Relaxed structures from a DFT study of B on Al's site next to a vacancy of N in AlN (P63mc)

They can include metastable forms, forms that only their symmetry keeps from distorting, and reference structures, such as a clean host or a free molecule. Many lattices were held, and may come from another functional. Learned potentials proposed many of the starting structures, and made any amorphous part.

A supercell with the defect (35 Al, 1 B and 35 N atoms, charge +2, net moment 1 μB), relaxed in r2SCAN:
71
Lattice="-7.7678 -2.6908 -4.9789 7.7678 2.6908 -4.9789 4.6607 -8.0725 4.9789" pbc="T T T"
N -1.539 -0.887 -8.059
N 1.546 -0.896 -8.075
Al -0.005 -1.797 -7.47
N -1.564 -4.49 -5.603
N 1.525 -4.505 -5.572
N 4.643 -4.466 -5.581
N -3.117 -1.799 -5.602
N -0.021 -1.809 -5.569
N 4.718 0.672 -5.466
Al 1.538 -6.318 -4.97
Al 4.658 -6.29 -4.981
Al -3.093 -3.58 -5.007
Al -0.025 -3.603 -4.971
Al -1.587 -0.897 -4.973
Al 6.255 1.794 -4.964
Al 3.076 -3.742 -4.943
Al 1.415 -0.843 -4.945
B 5.077 -0.654 -4.793
N 4.724 -0.858 -3.316
N -4.67 -6.291 -3.099
N 1.553 -6.274 -3.076
N 4.664 -6.275 -3.083
N 7.796 -6.3 -3.054
N -1.562 -6.246 -3.053
N -3.125 -3.598 -3.099
N -0.028 -3.593 -3.065
N 3.107 -3.575 -3.095
N 6.215 -3.592 -3.071
N -1.565 -0.918 -3.064
N 1.57 -0.895 -3.098
N 7.778 -0.89 -3.082
Al -4.677 -4.498 -2.725
Al 3.146 -1.771 -2.571
Al -3.105 -7.177 -2.505
Al -0.008 -7.158 -2.479
Al 3.108 -7.167 -2.483
Al 6.22 -7.169 -2.503
Al -1.595 -4.455 -2.453
Al 1.528 -4.487 -2.49
Al 4.674 -4.492 -2.484
Al 7.774 -4.5 -2.483
Al -3.096 -1.842 -2.454
Al -0.003 -1.802 -2.488
Al 6.239 -1.805 -2.521
Al 9.31 -1.809 -2.498
Al 4.667 0.929 -2.52
N -1.55 -9.85 -0.591
N 3.1 -7.178 -0.581
N 6.227 -7.197 -0.601
N -0.039 -7.134 -0.576
N 1.529 -4.48 -0.598
N 4.662 -4.491 -0.591
N 7.772 -4.541 -0.578
N 10.864 -4.503 -0.592
N 0.022 -1.781 -0.599
N 3.133 -1.781 -0.644
N -1.722 -4.322 -0.486
Al 3.104 -3.595 -0.051
Al 0.001 -8.951 0.006
Al 1.541 -6.275 0.006
Al 4.651 -6.276 0.001
Al 7.786 -6.341 0.029
Al -1.599 -6.233 0.029
Al 0.016 -3.552 0.013
Al 6.219 -3.596 0.005
Al 1.566 -0.878 -0.047
N 1.55 -6.283 1.903
N 4.661 -6.282 1.9
N 7.768 -6.27 1.908
Al 3.1 -7.184 2.484
Al 6.218 -7.154 2.496

A supercell with the defect (35 Al, 1 B and 35 N atoms, charge +2, net moment 1 μB), relaxed in HSE06:
71
Lattice="-7.7678 -2.6908 -4.9789 7.7678 2.6908 -4.9789 4.6607 -8.0725 4.9789" pbc="T T T"
N -1.539 -0.886 -8.058
N 1.547 -0.896 -8.075
Al -0.005 -1.797 -7.47
N -1.563 -4.49 -5.604
N 1.525 -4.506 -5.572
N 4.642 -4.465 -5.58
N -3.118 -1.799 -5.604
N -0.021 -1.809 -5.569
N 4.718 0.667 -5.464
Al 1.537 -6.319 -4.97
Al 4.658 -6.29 -4.981
Al -3.092 -3.579 -5.008
Al -0.025 -3.603 -4.971
Al -1.588 -0.897 -4.974
Al 6.255 1.793 -4.964
Al 3.076 -3.749 -4.94
Al 1.409 -0.84 -4.942
B 5.078 -0.654 -4.793
N 4.725 -0.857 -3.321
N -4.67 -6.291 -3.099
N 1.553 -6.274 -3.076
N 4.664 -6.275 -3.083
N 7.797 -6.301 -3.053
N -1.562 -6.246 -3.052
N -3.125 -3.598 -3.1
N -0.028 -3.593 -3.064
N 3.107 -3.574 -3.094
N 6.215 -3.592 -3.071
N -1.565 -0.918 -3.063
N 1.571 -0.895 -3.097
N 7.779 -0.89 -3.082
Al -4.676 -4.498 -2.733
Al 3.147 -1.771 -2.571
Al -3.105 -7.177 -2.505
Al -0.008 -7.158 -2.479
Al 3.108 -7.167 -2.483
Al 6.22 -7.169 -2.504
Al -1.595 -4.454 -2.452
Al 1.528 -4.488 -2.49
Al 4.675 -4.492 -2.483
Al 7.774 -4.5 -2.483
Al -3.096 -1.843 -2.453
Al -0.003 -1.802 -2.488
Al 6.239 -1.804 -2.522
Al 9.311 -1.809 -2.498
Al 4.667 0.929 -2.522
N -1.55 -9.849 -0.59
N 3.1 -7.178 -0.581
N 6.227 -7.197 -0.601
N -0.04 -7.133 -0.575
N 1.527 -4.48 -0.597
N 4.662 -4.491 -0.59
N 7.772 -4.543 -0.578
N 10.864 -4.504 -0.592
N 0.022 -1.781 -0.599
N 3.133 -1.781 -0.643
N -1.726 -4.319 -0.484
Al 3.104 -3.596 -0.052
Al 0 -8.95 0.005
Al 1.541 -6.275 0.006
Al 4.65 -6.275 0.001
Al 7.786 -6.343 0.029
Al -1.6 -6.232 0.029
Al 0.015 -3.551 0.013
Al 6.219 -3.596 0.005
Al 1.566 -0.877 -0.049
N 1.55 -6.283 1.904
N 4.662 -6.283 1.9
N 7.768 -6.27 1.908
Al 3.1 -7.184 2.483
Al 6.218 -7.154 2.497

A supercell with the defect (35 Al, 1 B and 35 N atoms, charge +2, net moment 1 μB), relaxed in PBEsol:
71
Lattice="-7.7678 -2.6908 -4.9789 7.7678 2.6908 -4.9789 4.6607 -8.0725 4.9789" pbc="T T T"
N -1.541 -0.888 -8.059
N 1.544 -0.896 -8.072
Al -0.007 -1.798 -7.471
N -1.566 -4.491 -5.603
N 1.524 -4.502 -5.573
N 4.643 -4.464 -5.582
N -3.117 -1.801 -5.602
N -0.019 -1.811 -5.57
N 4.713 0.664 -5.465
Al 1.539 -6.315 -4.971
Al 4.656 -6.288 -4.983
Al -3.094 -3.58 -5.001
Al -0.027 -3.604 -4.97
Al -1.585 -0.898 -4.973
Al 1.427 -0.849 -4.951
Al 6.251 1.792 -4.967
Al 3.077 -3.73 -4.948
B 5.071 -0.658 -4.795
N 4.721 -0.86 -3.323
N -4.671 -6.292 -3.096
N 1.554 -6.273 -3.076
N 4.663 -6.275 -3.083
N 7.798 -6.3 -3.053
N -1.561 -6.245 -3.053
N -3.126 -3.599 -3.095
N -0.029 -3.594 -3.064
N 3.107 -3.572 -3.094
N 6.215 -3.593 -3.071
N -1.564 -0.918 -3.063
N 1.574 -0.895 -3.097
N 7.774 -0.891 -3.083
Al -4.677 -4.498 -2.707
Al 3.151 -1.769 -2.568
Al -3.104 -7.178 -2.507
Al -0.007 -7.158 -2.48
Al 3.107 -7.168 -2.484
Al 6.22 -7.168 -2.506
Al 1.531 -4.486 -2.492
Al 4.673 -4.491 -2.484
Al 7.774 -4.499 -2.484
Al -3.095 -1.841 -2.451
Al 0 -1.801 -2.491
Al 6.233 -1.804 -2.521
Al 9.308 -1.809 -2.5
Al 4.665 0.925 -2.521
Al -1.594 -4.455 -2.45
N -1.55 -9.849 -0.589
N 3.101 -7.179 -0.582
N 6.231 -7.196 -0.604
N -0.04 -7.133 -0.576
N 1.527 -4.48 -0.597
N 4.661 -4.491 -0.589
N 7.773 -4.541 -0.578
N 10.863 -4.504 -0.593
N 0.021 -1.782 -0.599
N 3.133 -1.781 -0.643
N -1.732 -4.323 -0.486
Al 0.002 -8.95 0.006
Al 1.542 -6.276 0.005
Al 4.654 -6.279 -0.001
Al 7.79 -6.341 0.027
Al -1.598 -6.23 0.026
Al 0.011 -3.554 0.01
Al 3.103 -3.594 -0.049
Al 6.219 -3.596 0.005
Al 1.567 -0.879 -0.045
N 1.55 -6.283 1.903
N 4.662 -6.284 1.899
N 7.768 -6.269 1.908
Al 3.1 -7.184 2.481
Al 6.219 -7.155 2.496

A supercell with the defect (35 Al, 1 B and 35 N atoms, charge +2, net moment 1 μB), relaxed in RPBE:
71
Lattice="-7.7678 -2.6908 -4.9789 7.7678 2.6908 -4.9789 4.6607 -8.0725 4.9789" pbc="T T T"
N -1.541 -0.889 -8.059
N 1.546 -0.897 -8.066
Al -0.007 -1.799 -7.471
N -1.567 -4.491 -5.602
N 1.524 -4.499 -5.573
N 4.642 -4.46 -5.583
N -3.116 -1.802 -5.601
N -0.015 -1.812 -5.57
N 4.709 0.664 -5.468
Al 1.54 -6.313 -4.971
Al 4.655 -6.286 -4.983
Al 3.076 -3.717 -4.955
Al -3.096 -3.582 -4.999
Al -0.027 -3.604 -4.97
Al -1.583 -0.898 -4.973
Al 1.437 -0.855 -4.958
Al 6.251 1.791 -4.968
B 5.067 -0.66 -4.796
N 4.716 -0.862 -3.322
N -4.671 -6.29 -3.091
N 1.555 -6.273 -3.076
N 4.663 -6.274 -3.084
N 7.799 -6.299 -3.055
N -1.561 -6.246 -3.054
N -3.128 -3.6 -3.09
N -0.029 -3.594 -3.063
N 3.107 -3.569 -3.099
N 6.215 -3.593 -3.07
N -1.564 -0.919 -3.063
N 1.576 -0.897 -3.102
N 7.773 -0.892 -3.084
Al -4.677 -4.498 -2.688
Al 3.15 -1.769 -2.568
Al -3.104 -7.178 -2.507
Al -0.007 -7.158 -2.481
Al 3.108 -7.168 -2.485
Al 6.221 -7.167 -2.506
Al -1.595 -4.457 -2.451
Al 1.532 -4.484 -2.493
Al 4.671 -4.49 -2.486
Al 7.774 -4.499 -2.484
Al -3.096 -1.841 -2.452
Al 0.002 -1.8 -2.492
Al 6.232 -1.805 -2.521
Al 9.307 -1.808 -2.5
Al 4.665 0.924 -2.52
N -1.55 -9.85 -0.588
N 3.102 -7.18 -0.582
N 6.234 -7.199 -0.604
N -0.04 -7.132 -0.576
N 1.528 -4.479 -0.597
N 4.66 -4.492 -0.588
N 7.774 -4.541 -0.578
N 10.862 -4.504 -0.594
N 0.022 -1.781 -0.599
N 3.132 -1.781 -0.644
N -1.735 -4.326 -0.488
Al 0.002 -8.949 0.004
Al 1.543 -6.275 0.004
Al 4.655 -6.281 -0.001
Al 7.79 -6.341 0.027
Al -1.598 -6.231 0.026
Al 0.009 -3.554 0.008
Al 3.103 -3.592 -0.046
Al 6.219 -3.597 0.004
Al 1.569 -0.88 -0.042
N 1.551 -6.282 1.902
N 4.663 -6.284 1.899
N 7.768 -6.269 1.909
Al 3.101 -7.184 2.481
Al 6.22 -7.157 2.494
